First-principles data

- CaAs<sub>2</sub>P (C2/m, no. 12): r2SCAN+rVV10 elongation of the equilibrium shape 1.09, flatness of the equilibrium shape 1.274, share of the equilibrium shape on its main form of face 37 %, mean surface energy of the equilibrium shape 0.72 J/m², formation energy of a 5 nm particle -0.577 eV per atom, sphericity of the equilibrium shape 0.90
- TaO (Pm-3m, no. 221): DFT-r2SCAN elongation of the equilibrium shape 1, flatness of the equilibrium shape 1, share of the equilibrium shape on its main form of face 51.5 %, mean surface energy of the equilibrium shape 2.00 J/m², formation energy of a 5 nm particle -1.961 eV per atom, sphericity of the equilibrium shape 0.92
- Zr4CuO2 (Cmcm): DFT-r2SCAN elongation of the equilibrium shape 1.01, flatness of the equilibrium shape 1.02, share of the equilibrium shape on its main form of face 22 %, mean surface energy of the equilibrium shape 1.72 J/m², formation energy of a 5 nm particle -1.489 eV per atom, sphericity of the equilibrium shape 0.95
- Pr2HgO2 (I4/mmm): DFT-r2SCAN elongation of the equilibrium shape 1, flatness of the equilibrium shape 1.38, mean surface energy of the equilibrium shape 0.81 J/m², formation energy of a 5 nm particle -2.401 eV per atom, sphericity of the equilibrium shape 0.90, share of the equilibrium shape on {001} 5 %
- BiSc6S4 (Cmcm): r2SCAN+rVV10 elongation of the equilibrium shape 1.25, flatness of the equilibrium shape 1.065, share of the equilibrium shape on its main form of face 56 %, mean surface energy of the equilibrium shape 1.00 J/m², formation energy of a 5 nm particle -1.577 eV per atom, sphericity of the equilibrium shape 0.88
- Ti2Co3Sn2 (R3m): DFT-r2SCAN elongation of the equilibrium shape 1, flatness of the equilibrium shape 1.061, share of the equilibrium shape on its main form of face 31 %, mean surface energy of the equilibrium shape 1.86 J/m², formation energy of a 5 nm particle -0.126 eV per atom, sphericity of the equilibrium shape 0.95
- pyrophanite (MnTiO3) (R-3): r2SCAN+U elongation of the equilibrium shape 1, flatness of the equilibrium shape 1.405, share of the equilibrium shape on its main form of face 31 %, mean surface energy of the equilibrium shape 1.09 J/m², formation energy of a 5 nm particle -2.745 eV per atom, sphericity of the equilibrium shape 0.94
- Zr<sub>6</sub>MnBi<sub>2</sub> (P-62m, no. 189): DFT-r2SCAN elongation of the equilibrium shape 1.23, flatness of the equilibrium shape 1, share of the equilibrium shape on its main form of face 42 %, mean surface energy of the equilibrium shape 1.354 J/m², formation energy of a 5 nm particle -0.100 eV per atom, sphericity of the equilibrium shape 0.95
- Sb<sub>3</sub>AsTe<sub>3</sub> (R-3m, no. 166): r2SCAN+rVV10 elongation of the equilibrium shape 1, flatness of the equilibrium shape 2.36, share of the equilibrium shape on its main form of face 47 %, mean surface energy of the equilibrium shape 0.29 J/m², formation energy of a 5 nm particle 0.011 eV per atom, sphericity of the equilibrium shape 0.812
- HgTl<sub>6</sub> (R-3, no. 148): r2SCAN+rVV10 elongation of the equilibrium shape 1.04, flatness of the equilibrium shape 1, share of the equilibrium shape on its main form of face 29 %, mean surface energy of the equilibrium shape 0.485 J/m², formation energy of a 5 nm particle 0.112 eV per atom, sphericity of the equilibrium shape 0.96
- Sc3Co7B2 (R-3m): DFT-r2SCAN elongation of the equilibrium shape 1, flatness of the equilibrium shape 1.01, share of the equilibrium shape on its main form of face 22 %, mean surface energy of the equilibrium shape 2.327 J/m², formation energy of a 5 nm particle -0.127 eV per atom, sphericity of the equilibrium shape 0.97
- LaAg<sub>2</sub>Si<sub>2</sub> (I4/mmm, no. 139): DFT-r2SCAN elongation of the equilibrium shape 1, flatness of the equilibrium shape 1.065, share of the equilibrium shape on its main form of face 37 %, mean surface energy of the equilibrium shape 1.18 J/m², formation energy of a 5 nm particle -0.307 eV per atom, sphericity of the equilibrium shape 0.95
- icosahedral boron arsenide (B<sub>6</sub>As): r2SCAN+rVV10 elongation of the equilibrium shape 1.08, flatness of the equilibrium shape 1, share of the equilibrium shape on its main form of face 47 %, mean surface energy of the equilibrium shape 2.57 J/m², formation energy of a 5 nm particle -0.020 eV per atom, sphericity of the equilibrium shape 0.93
- HgGaSbTe (R3m, no. 160): r2SCAN+rVV10 elongation of the equilibrium shape 1.11, flatness of the equilibrium shape 1, share of the equilibrium shape on its main form of face 53 %, mean surface energy of the equilibrium shape 0.43 J/m², formation energy of a 5 nm particle -0.067 eV per atom, sphericity of the equilibrium shape 0.90
- Zr<sub>2</sub>CoNi<sub>6</sub> (C2/m, no. 12): DFT-r2SCAN elongation of the equilibrium shape 1.02, flatness of the equilibrium shape 1.02, share of the equilibrium shape on its main form of face 15 %, mean surface energy of the equilibrium shape 2.342 J/m², formation energy of a 5 nm particle -0.126 eV per atom, sphericity of the equilibrium shape 0.96
- Ba2Sr6Ag (Fm-3m): r2SCAN+rVV10 elongation of the equilibrium shape 1, flatness of the equilibrium shape 1, mean surface energy of the equilibrium shape 0.383 J/m², formation energy of a 5 nm particle 0.120 eV per atom, sphericity of the equilibrium shape 0.93